{"formula": "Si(001)-(2×1)-Cl surface", "case": "reaction Si2H6(g) + Cl* → SiH3* + SiH3Cl(g) (exchange with a surface group; the two bonds swap partners) at a surface Si atom, in-plane supercell area 2.36 nm²", "xc": "transition-state theory on RPBE//r2SCAN+rVV10", "remark": "not checked against measurements", "log10(rate/s⁻¹) per free site from the gas at 1 Torr, 400 °C": -23.7, "log10(rate/s⁻¹) per free site from the gas at 1 Torr, 600 °C": -17.9, "log10(rate/s⁻¹) per free site from the gas at 1 Torr, 800 °C": -14.2, "log10(rate/s⁻¹) per free site from the gas at 1 Torr, 1000 °C": -11.6}
{"formula": "hydroxylated (101) face of α-cristobalite (SiO2) bearing 4.9 Q³ silanols per nm²", "case": "etch step (*NH)2(*O)SiF + HF(g) → (*NH)2SiF2 + *OH (HF breaking the Si-O back bond; NH in place of two of the site's O neighbours), A_cell = 1.63 nm²", "xc": "transition-state theory on HSE06-D3(BJ)//r2SCAN+rVV10", "remark": "r2SCAN+rVV10 missed its lab check on barriers", "log10(r/s⁻¹) for barrier crossing per vacant site from the gas at 1 Torr and 25 °C": -17.9, "log10(r/s⁻¹) for barrier crossing per vacant site from the gas at 1 Torr and 250 °C": -9.3, "log10(r/s⁻¹) for barrier crossing per vacant site from the gas at 1 Torr and 600 °C": -4.7, "log10 of the rate constant in s⁻¹ for reaction from the adsorbed state at 25 °C": -17.8, "log10 of the rate constant in s⁻¹ for reaction from the adsorbed state at 250 °C": -5.1, "log10 of the rate constant in s⁻¹ for reaction from the adsorbed state at 600 °C": 1.7}
{"formula": "Ge(111) surface with each topmost Ge atom bonded to one H atom", "case": "etch step (*Ge)3GeH + H2O(g) → (*Ge)3Ge(OH) + H2(g) (H2O replacing H), A_cell = 1.25 nm²", "xc": "transition-state theory on HSE06-D3(BJ)//r2SCAN+rVV10 with a ωB97M-V cluster correction", "remark": "r2SCAN+rVV10 missed its lab check on barriers", "log10(r/s⁻¹) for barrier crossing per vacant site from the gas at 1 Torr and 25 °C": -27.1, "log10(r/s⁻¹) for barrier crossing per vacant site from the gas at 1 Torr and 250 °C": -14.3, "log10(r/s⁻¹) for barrier crossing per vacant site from the gas at 1 Torr and 600 °C": -7.3, "log10 of the rate constant in s⁻¹ for reaction from the adsorbed state at 25 °C": -20.6}
{"formula": "NH2/NH-terminated β-Si3N4(0001) (6.0 and 6.0 nm⁻², respectively)", "case": "reaction N-H* + SiH2I2 → N-SiHI2* + H2 (first ligand exchange), A_cell = 1.50 nm²", "xc": "transition-state theory on rev-vdW-DF2//r2SCAN+rVV10", "remark": "r2SCAN+rVV10 missed its lab check on barriers", "log10(r/s⁻¹) per free site from the gas at 1 Torr and 100 °C": -10.0, "log10(r/s⁻¹) per free site from the gas at 1 Torr and 200 °C": -7.9, "log10(r/s⁻¹) per free site from the gas at 1 Torr and 300 °C": -6.5, "log10(r/s⁻¹) per free site from the gas at 1 Torr and 400 °C": -5.6, "log10 of the rate constant (s⁻¹) for reaction from the adsorbed state at 100 °C": -3.7, "log10 of the rate constant (s⁻¹) for reaction from the adsorbed state at 200 °C": -0.2}